DFT results

crystal; space group; case; functional; remark; result
α-alumina; -; Pt atom occupying an Al lattice site (Pt(Al)), spin state with total moment 1 μB for defect charge -4 and 0 μB for defect charge -5; HISS; "it has rearranged away from the named sites; one charge is never the lowest (negative U); the same atoms are lower as another defect; an unsure charge correction; such values missed their lab check"; "Franck–Condon energy E_FC in final charge state -4, from the ground-state geometry of initial charge state -5 1.99 eV; Franck–Condon energy E_FC in final charge state -5, from the ground-state geometry of initial charge state -4 2.53 eV"
rhombohedral lanthanum aluminate; R-3c, No. 167; Cu atom occupying an Al lattice site (Cu(Al)), spin state with total moment 1 μB for defect charge +1 and 2 μB for defect charge 0; r2SCAN meta-GGA; "from an extrapolated curve; such values missed their lab check"; "Franck–Condon energy E_FC in final charge state +1, from the ground-state geometry of initial charge state 0 0.55 eV; Huang–Rhys factor in charge state +1, starting from the geometry of charge state 0 11"
HfZrO4; Pc; interstitial O, net spin 0 μB at charge +2 and 1 μB at charge +1, in a metastable form at charge +2; HISS; "a lower electronic state was found; one charge is never the lowest (negative U); such values missed their lab check"; "Franck–Condon energy E_FC in final charge state +2, from the ground-state geometry of initial charge state +1 2.19 eV; Franck–Condon energy E_FC in final charge state +1, from the ground-state geometry of initial charge state +2 4.87 eV"
wurtzite gallium nitride; P63mc, No. 186; Sn atom occupying a Ga lattice site neighboring a S atom occupying a N lattice site (Sn(Ga)–S(N)), spin state with total moment 0 μB for defect charge +2 and 1 μB for defect charge +1, metastable form of the defect at charge +2; HSE06 hybrid DFT; "the pair isn't bound at some charges; from an extrapolated curve; such values missed their lab check"; "Franck–Condon energy E_FC in final charge state +1, from the ground-state geometry of initial charge state +2 0.67 eV; Huang–Rhys factor in charge state +1, starting from the geometry of charge state +2 24"
monoclinic HfO2; P21/c; Sn on Hf's site next to interstitial Li, net spin 1 μB at charge 0 and 0 μB at charge -1, in a metastable form at charge 0; DD-r2SCAN; "one charge is never the lowest (negative U); such values missed their lab check"; "Franck–Condon energy E_FC in final charge state 0, from the ground-state geometry of initial charge state -1 1.23 eV; Huang–Rhys factor in charge state 0, starting from the geometry of charge state -1 26; ħΩ (charge 0, 0/-1 configuration coordinate) 43 meV; Franck–Condon energy E_FC in final charge state -1, from the ground-state geometry of initial charge state 0 1.19 eV; Huang–Rhys factor in charge state -1, starting from the geometry of charge state 0 26; ħΩ (charge -1, 0/-1 configuration coordinate) 41 meV"
4H-SiC; P63mc; C on Si's site next to a vacancy of Si, on the hexagonal site of Si and the quasi-cubic site of Si, net spin 3 μB at charge -1 and 2 μB at charge -2; HISS; "the spin is unsure; such values missed their lab check"; "Franck–Condon energy E_FC in final charge state -1, from the ground-state geometry of initial charge state -2 0.38 eV; Huang–Rhys factor in charge state -1, starting from the geometry of charge state -2 5.3; ħΩ (charge -1, -1/-2 configuration coordinate) 64 meV; Franck–Condon energy E_FC in final charge state -2, from the ground-state geometry of initial charge state -1 0.40 eV; Huang–Rhys factor in charge state -2, starting from the geometry of charge state -1 5.2; ħΩ (charge -2, -1/-2 configuration coordinate) 71 meV"
C-type yttrium oxide; -; Co atom occupying an Y lattice site (Co(Y)), Y site, CN = 6 (O), d_avg = 2.28 Å, M = 3 μB (q = +1), 4 μB (q = 0), metastable at q = +1; HSE06 hybrid DFT; "the same atoms are lower as another defect; such values missed their lab check"; "Franck–Condon energy E_FC in final charge state +1, from the ground-state geometry of initial charge state 0 0.90 eV; Huang–Rhys factor in charge state +1, starting from the geometry of charge state 0 21; ħΩ (charge +1, +1/0 configuration coordinate) 35 meV; Franck–Condon energy E_FC in final charge state 0, from the ground-state geometry of initial charge state +1 1.21 eV; Huang–Rhys factor in charge state 0, starting from the geometry of charge state +1 33; ħΩ (charge 0, +1/0 configuration coordinate) 32 meV"
zinc blende indium phosphide; -; Na atom occupying an In lattice site (Na(In)), spin state with total moment 0 μB for defect charge 0 and 1 μB for defect charge -1; r2SCAN meta-GGA; "the spin is unsure; one charge would lose its carrier to a band; from an extrapolated curve; such values missed their lab check"; "Franck–Condon energy E_FC in final charge state 0, from the ground-state geometry of initial charge state -1 0.34 eV; Franck–Condon energy E_FC in final charge state -1, from the ground-state geometry of initial charge state 0 1.66 eV"
cubic boron arsenide; -; Mn atom occupying a B lattice site (Mn(B)), spin state with total moment 3 μB for defect charge +1 and 4 μB for defect charge 0; HISS; "may be a broken-symmetry spin state; such values missed their lab check"; "Franck–Condon energy E_FC in final charge state +1, from the ground-state geometry of initial charge state 0 0.09 eV; Huang–Rhys factor in charge state +1, starting from the geometry of charge state 0 4.3; ħΩ (charge +1, +1/0 configuration coordinate) 20 meV; Franck–Condon energy E_FC in final charge state 0, from the ground-state geometry of initial charge state +1 0.09 eV; Huang–Rhys factor in charge state 0, starting from the geometry of charge state +1 4.9; ħΩ (charge 0, +1/0 configuration coordinate) 19 meV"
wurtzite aluminum nitride; P63mc, No. 186; missing N atom neighboring a Si atom occupying an Al lattice site (V(N)–Si(Al)), spin state with total moment 0 μB for defect charge +2 and 1 μB for defect charge +1; HSE06 hybrid DFT; "the pair isn't bound at some charges; such values missed their lab check"; "Franck–Condon energy E_FC in final charge state +2, from the ground-state geometry of initial charge state +1 0.89 eV; Huang–Rhys factor in charge state +2, starting from the geometry of charge state +1 21; ħΩ (charge +2, +2/+1 configuration coordinate) 36 meV; Franck–Condon energy E_FC in final charge state +1, from the ground-state geometry of initial charge state +2 0.94 eV; Huang–Rhys factor in charge state +1, starting from the geometry of charge state +2 20; ħΩ (charge +1, +2/+1 configuration coordinate) 40 meV"
β-Ga2O3; C2/m; Al on Ga's site next to a vacancy of O, on the O site with 3 Ga neighbours at a mean 1.91 Å and the Ga site with 6 O neighbours at a mean 2.00 Å, net spin 1 μB at charge +1 and 0 μB at charge 0, in a metastable form at charge 0; HISS; "one charge is never the lowest (negative U); the pair isn't bound at some charges; such values missed their lab check"; "Franck–Condon energy E_FC in final charge state +1, from the ground-state geometry of initial charge state 0 2.19 eV; Franck–Condon energy E_FC in final charge state 0, from the ground-state geometry of initial charge state +1 1.49 eV"
silicon-I; -; Si self-interstitial neighboring substitutional Ge (Si(i)–Ge(Si)), spin state with total moment 1 μB for defect charge +1 and 0 μB for defect charge 0, metastable form of the defect at charge 0; r2SCAN meta-GGA; "one charge is never the lowest (negative U); it has rearranged away from the named sites; such values missed their lab check"; "Franck–Condon energy E_FC in final charge state +1, from the ground-state geometry of initial charge state 0 0.35 eV; Franck–Condon energy E_FC in final charge state 0, from the ground-state geometry of initial charge state +1 0.19 eV"
zinc blende gallium arsenide; -; missing Ga atom neighboring a Zn atom occupying a Ga lattice site (V(Ga)–Zn(Ga)), spin state with total moment 2 μB for defect charge 0 and 1 μB for defect charge -1; DD-r2SCAN; "the same atoms are lower as another defect; it has rearranged away from the named sites; from an extrapolated curve; such values missed their lab check"; Franck–Condon energy E_FC in final charge state 0, from the ground-state geometry of initial charge state -1 0.43 eV
tetragonal strontium titanate; -; Pd atom occupying a Ti lattice site (Pd(Ti)), spin state with total moment 0 μB for defect charge 0 and 1 μB for defect charge -1; HSE06 hybrid DFT; "depends on the cell's size; may include a distortion of the host itself; such values missed their lab check"; "Franck–Condon energy E_FC in final charge state 0, from the ground-state geometry of initial charge state -1 1.20 eV; Huang–Rhys factor in charge state 0, starting from the geometry of charge state -1 25; ħΩ (charge 0, 0/-1 configuration coordinate) 42 meV; Franck–Condon energy E_FC in final charge state -1, from the ground-state geometry of initial charge state 0 1.24 eV; Huang–Rhys factor in charge state -1, starting from the geometry of charge state 0 25; ħΩ (charge -1, 0/-1 configuration coordinate) 43 meV"
β-Si3N4; P63/m; C on Si's site next to a vacancy of N, on the N site with 3 Si neighbours at a mean 1.74 Å, net spin 1 μB at charge -2 and 0 μB at charge -3, in a metastable form at charge -2; HISS; "it has rearranged away from the named sites; the same atoms are lower as another defect; such values missed their lab check"; "Franck–Condon energy E_FC in final charge state -2, from the ground-state geometry of initial charge state -3 1.47 eV; Huang–Rhys factor in charge state -2, starting from the geometry of charge state -3 23; ħΩ (charge -2, -2/-3 configuration coordinate) 60 meV; Franck–Condon energy E_FC in final charge state -3, from the ground-state geometry of initial charge state -2 1.07 eV; Huang–Rhys factor in charge state -3, starting from the geometry of charge state -2 16; ħΩ (charge -3, -2/-3 configuration coordinate) 58 meV"
hexagonal lanthanum oxide; -; Ni atom occupying a La lattice site (Ni(La)), spin state with total moment 2 μB for defect charge -1 and 1 μB for defect charge -2, metastable form of the defect at charge -1; HSE06 hybrid DFT; "it has rearranged away from the named sites; such values missed their lab check"; "Franck–Condon energy E_FC in final charge state -1, from the ground-state geometry of initial charge state -2 1.18 eV; Huang–Rhys factor in charge state -1, starting from the geometry of charge state -2 42; ħΩ (charge -1, -1/-2 configuration coordinate) 24 meV; Franck–Condon energy E_FC in final charge state -2, from the ground-state geometry of initial charge state -1 1.19 eV; Huang–Rhys factor in charge state -2, starting from the geometry of charge state -1 39; ħΩ (charge -2, -1/-2 configuration coordinate) 26 meV"
diamond (carbon); -; Sn-vacancy complex (V(C)–Sn(C)), spin state with total moment 1 μB for defect charge +1 and 2 μB for defect charge 0; HISS; such values missed their lab check; "Franck–Condon energy E_FC in final charge state +1, from the ground-state geometry of initial charge state 0 0.05 eV; Huang–Rhys factor in charge state +1, starting from the geometry of charge state 0 0.43; ħΩ (charge +1, +1/0 configuration coordinate) 119 meV; Franck–Condon energy E_FC in final charge state 0, from the ground-state geometry of initial charge state +1 0.05 eV; Huang–Rhys factor in charge state 0, starting from the geometry of charge state +1 0.43; ħΩ (charge 0, +1/0 configuration coordinate) 121 meV"
rutile TiO2; P42/mnm; Fe on Ti's site, net spin 5 μB at charge -1 and 4 μB at charge -2; HSE06 hybrid DFT; "depends on the cell's size; such values missed their lab check"; "Franck–Condon energy E_FC in final charge state -1, from the ground-state geometry of initial charge state -2 0.87 eV; Huang–Rhys factor in charge state -1, starting from the geometry of charge state -2 26; ħΩ (charge -1, -1/-2 configuration coordinate) 27 meV; Franck–Condon energy E_FC in final charge state -2, from the ground-state geometry of initial charge state -1 0.82 eV; Huang–Rhys factor in charge state -2, starting from the geometry of charge state -1 25; ħΩ (charge -2, -1/-2 configuration coordinate) 25 meV"
baddeleyite (zirconia); -; Ag atom occupying a Zr lattice site (Ag(Zr)), spin state with total moment 1 μB for defect charge -2 and 0 μB for defect charge -3; DD-r2SCAN; such values missed their lab check; "Franck–Condon energy E_FC in final charge state -2, from the ground-state geometry of initial charge state -3 1.13 eV; Huang–Rhys factor in charge state -2, starting from the geometry of charge state -3 46; ħΩ (charge -2, -2/-3 configuration coordinate) 20 meV; Franck–Condon energy E_FC in final charge state -3, from the ground-state geometry of initial charge state -2 1.28 eV; Huang–Rhys factor in charge state -3, starting from the geometry of charge state -2 54; ħΩ (charge -3, -2/-3 configuration coordinate) 20 meV"
zinc blende ZnSe; F-43m, No. 216; Sn atom occupying a Zn lattice site (Sn(Zn)), spin state with total moment 1 μB for defect charge +1 and 0 μB for defect charge 0; r2SCAN meta-GGA; such values missed their lab check; "Franck–Condon energy E_FC in final charge state +1, from the ground-state geometry of initial charge state 0 0.37 eV; Huang–Rhys factor in charge state +1, starting from the geometry of charge state 0 19; ħΩ (charge +1, +1/0 configuration coordinate) 18 meV; Franck–Condon energy E_FC in final charge state 0, from the ground-state geometry of initial charge state +1 0.38 eV; Huang–Rhys factor in charge state 0, starting from the geometry of charge state +1 20; ħΩ (charge 0, +1/0 configuration coordinate) 17 meV"
Si2N2O; Cmc21; Co on Si's site, net spin 4 μB at charge -1 and 3 μB at charge -2; DD-r2SCAN; such values missed their lab check; "Franck–Condon energy E_FC in final charge state -1, from the ground-state geometry of initial charge state -2 0.84 eV; Huang–Rhys factor in charge state -1, starting from the geometry of charge state -2 13; ħΩ (charge -1, -1/-2 configuration coordinate) 55 meV; Franck–Condon energy E_FC in final charge state -2, from the ground-state geometry of initial charge state -1 0.82 eV; Huang–Rhys factor in charge state -2, starting from the geometry of charge state -1 13; ħΩ (charge -2, -1/-2 configuration coordinate) 52 meV"
diamond-cubic germanium; -; substitutional Ta (Ta(Ge)); r2SCAN with HSE06 band edges; "an unsure finite-size correction; unreliable, as a larger cell changes the relaxation energy greatly; this method missed its lab check on levels"; "relaxation energy E_rel (electron capture, initial charge 0) 0.12 eV; average phonon energy for electron capture in charge state 0 24 meV"
alpha-quartz SiO2; P3221; P on Si's site next to Sn on Si's site, net spin 1 μB at charge 0 and 0 μB at charge -1, in a metastable form at charge -1; DD-r2SCAN; such values missed their lab check; "Franck–Condon energy E_FC in final charge state 0, from the ground-state geometry of initial charge state -1 1.63 eV; Huang–Rhys factor in charge state 0, starting from the geometry of charge state -1 57; ħΩ (charge 0, 0/-1 configuration coordinate) 24 meV; Franck–Condon energy E_FC in final charge state -1, from the ground-state geometry of initial charge state 0 1.69 eV; Huang–Rhys factor in charge state -1, starting from the geometry of charge state 0 60; ħΩ (charge -1, 0/-1 configuration coordinate) 24 meV"
rutile tin dioxide; P42/mnm, No. 136; Ca atom occupying a Sn lattice site (Ca(Sn)), spin state with total moment 2 μB for defect charge +2 and 3 μB for defect charge +1, metastable form of the defect at charge +2; DD-r2SCAN; "may be a broken-symmetry spin state; the spin is unsure; from an extrapolated curve; such values missed their lab check"; "Franck–Condon energy E_FC in final charge state +2, from the ground-state geometry of initial charge state +1 1.20 eV; Huang–Rhys factor in charge state +2, starting from the geometry of charge state +1 37"
IGZO; P2/m, No. 10; missing Ga atom neighboring a Hf atom occupying an In lattice site (V(Ga)–Hf(In)), ordered cation arrangement, at the In site with 6 O nearest neighbours, mean distance 2.19 Å, net magnetization 2 μB in charge state 0 and 1 μB in charge state -1; DD-r2SCAN; "one charge is never the lowest (negative U); such values missed their lab check"; "Franck–Condon energy E_FC in final charge state 0, from the ground-state geometry of initial charge state -1 1.05 eV; Huang–Rhys factor in charge state 0, starting from the geometry of charge state -1 36; ħΩ (charge 0, 0/-1 configuration coordinate) 24 meV; Franck–Condon energy E_FC in final charge state -1, from the ground-state geometry of initial charge state 0 1.35 eV; Huang–Rhys factor in charge state -1, starting from the geometry of charge state 0 41; ħΩ (charge -1, 0/-1 configuration coordinate) 29 meV"
bixbyite indium oxide; Ia-3, No. 206; Se atom occupying an O lattice site (Se(O)), spin state with total moment 0 μB for defect charge +4 and 1 μB for defect charge +3; DD-r2SCAN; "it has rearranged away from the named sites; one charge is never the lowest (negative U); such values missed their lab check"; "Franck–Condon energy E_FC in final charge state +4, from the ground-state geometry of initial charge state +3 2.18 eV; Huang–Rhys factor in charge state +4, starting from the geometry of charge state +3 59; ħΩ (charge +4, +4/+3 configuration coordinate) 35 meV; ħΩ (charge +3, +4/+3 configuration coordinate) 23 meV"
boron nitride; F-43m, No. 216; missing N atom (V(N)), spin state with total moment 1 μB for defect charge +2 and 0 μB for defect charge +1; r2SCAN meta-GGA; such values missed their lab check; "Franck–Condon energy E_FC in final charge state +2, from the ground-state geometry of initial charge state +1 0.97 eV; Huang–Rhys factor in charge state +2, starting from the geometry of charge state +1 10; ħΩ (charge +2, +2/+1 configuration coordinate) 87 meV; Franck–Condon energy E_FC in final charge state +1, from the ground-state geometry of initial charge state +2 0.96 eV; Huang–Rhys factor in charge state +1, starting from the geometry of charge state +2 10; ħΩ (charge +1, +2/+1 configuration coordinate) 87 meV"